First-principles data

At the harmonic transition-state theory on rev-vdW-DF2 level, the reaction CH3NC(CH3)NC* + O* → CH2NC(CH3)NC* + OH* on Ru(0001) (remark: this method missed its lab check on barriers) shows a log10 of the site-normalized forward rate constant in s⁻¹ at unit coverages, 200 °C of -0.3, a log10 of the site-normalized forward rate constant in s⁻¹ at unit coverages, 300 °C of 2.0, a log10 of the site-normalized forward rate constant in s⁻¹ at unit coverages, 400 °C of 3.6 and a log10 of the reverse rate constant in s⁻¹ at 300 °C, per site at unit coverages of 4.7.
At the harmonic transition-state theory on r2SCAN+rVV10//rev-vdW-DF2 level, *(CH3)3CNH2 → *(CH3)3CNH + *H over Mo(111) (remark: the same calculation in rev-vdW-DF2 missed its lab check on barriers) shows a log10 of the forward rate coefficient in s⁻¹ at 200 °C of 7.0, a log10 of the forward rate coefficient in s⁻¹ at 300 °C of 7.9, a log10 of the forward rate coefficient in s⁻¹ at 400 °C of 8.6, a log10 of the reverse rate constant in s⁻¹ at 300 °C, per site at unit coverages of -1.4 and a log10 of the reactive sticking coefficient at 300 °C of 0.0.